DFT-r2SCAN gives the point defect Cu_Nb in WC-type NbN (1 out of 18) an average DOS within approximately ±0.4 eV of the Fermi level of 0.171 states/eV per atom.
DFT-HSE06 gives the point defect V_Zn^{0} (next to 6 Cu, 2 Pd and 4 Zn) in PdCu5Zn6 (Cmmm) (supercell of 36 atoms) an average DOS within approximately ±0.4 eV of the Fermi level of 0.239 states/eV per atom.
DFT-PBEsol predicts that Cu substituting for Zn in Ti3ZnN (Cmcm) (25% Cu) has an average DOS within approximately ±0.4 eV of the Fermi level of 0.725 states/eV per atom.
DFT-r2SCAN gives the point defect S_O in NiRh2O4 (I41/amd) (1 out of 16) an average DOS within approximately ±0.4 eV of the Fermi level of 0.128 states/eV per atom, a spin polarization ratio near the Fermi energy of -40.52 %, a total spin moment m_s of the cell of 8 Bohr magnetons and a maximum spin magnetic moment on a single atom of 1.577 Bohr magnetons.
DFT-HSE06 predicts that the point defect Se_Sb in GaAl3N2Sb2 (Cmm2) (1 out of 8) has an average DOS within approximately ±0.4 eV of the Fermi level of 0.154 states/eV per atom.
DFT (LDA) gives Ca5AuZn4 (P4/mmm) an average DOS within approximately ±0.4 eV of the Fermi level of 0.677 states/eV per atom.
DFT-PBEsol gives P substituting for Sb in La2AsSb (R-3m) (1 in 7) an average DOS within approximately ±0.4 eV of the Fermi level of 0.211 states/eV per atom.
DFT-PBEsol predicts that the point defect V_Co^{0} in CoAgCu3 (R3m) (supercell of 35 atoms) has an average DOS within approximately ±0.4 eV of the Fermi level of 0.613 states/eV per atom, a spin polarization ratio near the Fermi energy of -47.87 %, a total spin moment m_s of the cell of 9.175 Bohr magnetons and a maximum spin magnetic moment on a single atom of 1.603 Bohr magnetons.
DFT-PBEsol gives FeCo2Ni (P3m1) (remark: doubtful) an average DOS within approximately ±0.4 eV of the Fermi level of 1.194 states/eV per atom, a spin polarization ratio near the Fermi energy of -29.89 %, a G_H of 109.7 GPa, a modulus of elasticity (Hill average) of 283.2 GPa, an elastic stiffness coefficient c11 of 402.1 GPa and an elastic stiffness coefficient c12 of 180.2 GPa.
r²SCAN+rVV10 gives a neutral Nb-on-Au antisite in NbCo4Au (F-43m) (24-atom cell) an average DOS within approximately ±0.4 eV of the Fermi level of 0.914 states/eV per atom, a spin polarization ratio near the Fermi energy of -33.56 %, a total spin moment m_s of the cell of 26.68 Bohr magnetons and a maximum spin magnetic moment on a single atom of 1.837 Bohr magnetons.
r²SCAN+D3(BJ) predicts that Zr2Ti2Se5Te3 (P1) has an average DOS within approximately ±0.4 eV of the Fermi level of 0.338 states/eV per atom.
HSE12 gives the point defect B_C (next to 3 Hf, 1 Nb and 2 V) in VHf2NbC4 (P-1) (1 out of 16) an average DOS within approximately ±0.4 eV of the Fermi level of 0.275 states/eV per atom.
DFT-r2SCAN predicts that the point defect C_Si^{0} (site 1 of 6) in GeSi6C6Sn (Cm) (supercell of 28 atoms) has an average DOS within approximately ±0.4 eV of the Fermi level of 0.078 states/eV per atom.
DFT (LDA) predicts that YbCr4Al8 (I4/mmm) has an average DOS within approximately ±0.4 eV of the Fermi level of 0.791 states/eV per atom.
DFT (LDA) gives Ti2Si2MoC5 (R3m) an average DOS within approximately ±0.4 eV of the Fermi level of 0.362 states/eV per atom.
MS-PBEl gives the point defect V_Pd^{0} in Ca2PtPdSn4 (Amm2) (supercell of 32 atoms) an average DOS within approximately ±0.4 eV of the Fermi level of 0.357 states/eV per atom.
v2-sregTM predicts that the point defect Al_Zr^{0} in ZrGaAl2 (I4/mmm) (supercell of 36 atoms) has an average DOS within approximately ±0.4 eV of the Fermi level of 0.321 states/eV per atom.
HLE17 predicts that Rb2TcCl6 (Fm-3m) has an average DOS within approximately ±0.4 eV of the Fermi level of 0.903 states/eV per atom.
HISS gives the point defect Sb_Nb (site 1 of 2) in a sheet of Nb2Se3 (1 out of 14) (remark: doubtful: the average over energy may be far from the value at the Fermi level itself, and can even change the other way) an average DOS within approximately ±0.4 eV of the Fermi level of 0.144 states/eV per atom.
DFT-r2SCAN predicts that the point defect V_Pd^{0} in Pd2NiTe6 (P-31m) (supercell of 27 atoms) has an average DOS within approximately ±0.4 eV of the Fermi level of 0.496 states/eV per atom.
DFT-HSE06 predicts that the point defect Y_i^{0} in SrCa2YPt (P4/mmm) (supercell of 30 atoms) (remark: doubtful: the cell, or its vacuum, may be too small for this result) has an average DOS within approximately ±0.4 eV of the Fermi level of 0.818 states/eV per atom.
TASK predicts that the point defect Ag_In in Ti5In2Bi (I4/mmm) (1 out of 8) has an average DOS within approximately ±0.4 eV of the Fermi level of 0.814 states/eV per atom.
HSE12s predicts that the point defect Ir_Ru (site 2 of 3) in La2Ru3CoGa4 (C222) (1 out of 9) (remark: doubtful: the average over energy may be far from the value at the Fermi level itself, and can even change the other way) has an average DOS within approximately ±0.4 eV of the Fermi level of 0.335 states/eV per atom.
DFT-HSE06 predicts that PtAg3 (P-6m2) has an average DOS within approximately ±0.4 eV of the Fermi level of 0.273 states/eV per atom.
r²SCAN+SOC predicts that the point defect He_i^{0} in Sc4ZrO (P-1) (supercell of 36 atoms) has an average DOS within approximately ±0.4 eV of the Fermi level of 1.018 states/eV per atom.
DFT-r2SCAN gives Cu2CdSnSe2Te2 (Fmm2) an average DOS within approximately ±0.4 eV of the Fermi level of 0.122 states/eV per atom.
GAM gives the point defect V_P^{0} (5-fold site) in In2PSb (P-1) (supercell of 36 atoms) an average DOS within approximately ±0.4 eV of the Fermi level of 0.331 states/eV per atom.
DFT-PBEsol gives the point defect Ni_W^{0} in WMoRuNi (Pmmm) (supercell of 32 atoms) an average DOS within approximately ±0.4 eV of the Fermi level of 0.730 states/eV per atom.
DFT-PBEsol gives the point defect Zr_Ta in TaNbSi (Fmmm) (1 out of 12) an average DOS within approximately ±0.4 eV of the Fermi level of 0.649 states/eV per atom.
DFT-PBEsol predicts that the point defect Lu_Y in YCu3Al2 (Cmcm) (1 out of 4) has an average DOS within approximately ±0.4 eV of the Fermi level of 0.432 states/eV per atom.
DFT-r2SCAN predicts that the point defect V_In^{0} (next to 4 Ag and 8 In) in AgIn4 (I4/mmm) (supercell of 25 atoms) (remark: doubtful) has an average DOS within approximately ±0.4 eV of the Fermi level of 0.407 states/eV per atom.
rev-vdW-DF2 predicts that the point defect Co_Fe^{0} in Mg2FeCo3 (R-3m) (supercell of 24 atoms) has an average DOS within approximately ±0.4 eV of the Fermi level of 1.116 states/eV per atom, a spin polarization ratio near the Fermi energy of -50.84 %, a total spin moment m_s of the cell of 23.98 Bohr magnetons and a maximum spin magnetic moment on a single atom of 2.363 Bohr magnetons.